DFT results

crystal & space group & functional & remark & result \\
\hline
cesium zinc fluoride (Cs$_3$ZnF$_6$) & P$\bar{1}$ & PET-MAD-S 1.6 (machine-learned potential) & doubtful; without LO-TO splitting & maximum zone-center phonon frequency (no LO-TO splitting) 487 cm^-1 \\
Mg-Sc-Cd compound MgSc$_2$Cd & Fm$\bar{3}$m & BLYP & - & ΔH$_f$ -0.16 eV atom⁻¹ \\
lanthanum lead oxide (La$_6$Pb$_3$O$_2$) & I4/mmm & r²SCAN+rVV10 & - & DOS within ~0.4 eV of E$_F$ 0.492 states/eV per atom \\
Hf-Zn compound Hf$_3$Zn & Pm$\bar{3}$m & PET-OMat-S (machine-learned potential) & - & volume per atom 20.0 A^3/atom \\